DFT results

formula  case  method  remark  result
pristine TiN(100)  reaction [C2H6N]* + WCl5 → Cl* + [C2H6N]WCl4* at a full inhibitor layer of bis(dimethylamino)dimethylsilane (bound by SiMe2(NMe2)2 → SiC4H12N* + C2H6N*; 1.1 per nm²), in-plane cell area 1.78 nm², pressure of the gas 10 Pa  transition-state theory on rev-vdW-DF2//r2SCAN+rVV10  not checked against measurements; from a constrained structure, not a true saddle; in the adsorbed product the ligand only bridges to the surface; its electronic state is in doubt; no saddle was found; other bonds change too; with estimated vibrations  log10 of the net rate per site in s⁻¹, ignoring competing reactions (250 °C) 4.1; log10 of the net rate per site in s⁻¹, ignoring competing reactions (400 °C) 4.0; log10 of the net rate per site in s⁻¹, ignoring competing reactions (550 °C) 4.0
amorphous HfO2 with 6.7 OH per 100 Å² of surface  reaction C2H5S* + H2O → EtSH + OH* at a full inhibitor layer of ethanethiol (bound by EtSH + OH* → C2H5S* + H2O; 3.3 per nm²), in-plane cell area 1.19 nm², pressure of the gas 10 Pa  transition-state theory on rev-vdW-DF2//r2SCAN+rVV10  r2SCAN+rVV10 missed its lab check on layers' densities and losses; one patch of a glass that a learned potential made; the reference surface relaxed to a lower form  Arrhenius activation energy of desorption of the gaseous product (250 °C) 0.46 eV; log10 of the rate constant of desorption of the gaseous product in s⁻¹ (250 °C) 12.7
amorphous SiO2 with 4.1 OH per 100 Å² of surface  reaction O-H* + RuO4 → O-RuO3(OH)* at a full inhibitor layer of (dimethylamino)dimethyl(octyl)silane (bound by SiMe2(nOct)(NMe2) + H* → SiC10H23* + C2H7N; 2.8 per nm²), less one molecule per cell,, in-plane cell area 1.45 nm², pressure of the gas 10 Pa  transition-state theory on HSE06-D3(BJ)//r2SCAN+rVV10  not checked against measurements; an unconfirmed saddle; its electronic state is in doubt; one patch of a glass that a learned potential made; the product can fall back, so it assumes a further step that takes 1 s; the reference layer relaxed to a lower form; the slab has a lower form; with estimated vibrations  log10 of the net rate per site in s⁻¹, ignoring competing reactions (150 °C) -23.7; log10 of the net rate per site in s⁻¹, ignoring competing reactions (250 °C) -21.5; log10 of the net rate per site in s⁻¹, ignoring competing reactions (350 °C) -20.0
bare W(110)  reaction [C4H11O3Si]H* + Hf(NMe2)4 → [C4H11O3Si]Hf(NMe2)3* + HNMe2 (Hf(NMe2)4 = tetrakis(dimethylamido)hafnium) at a full inhibitor layer of butyltrihydroxysilane (bound by Si(nBu)(OH)3 → SiC4H11O3* + ½ H2; 5.4 per nm²), 1.48 nm² cell, gas at 10 Pa  transition-state theory on rev-vdW-DF2//r2SCAN+rVV10  not checked against measurements; from a constrained structure, not a true saddle; with estimated vibrations  Arrhenius activation energy of the reaction from the adsorbed state (250 °C) 3.82 eV; log10 of the rate constant of the reaction from the adsorbed state in s⁻¹ (250 °C) -28.3; log10 of the reaction probability per collision (250 °C) -43.8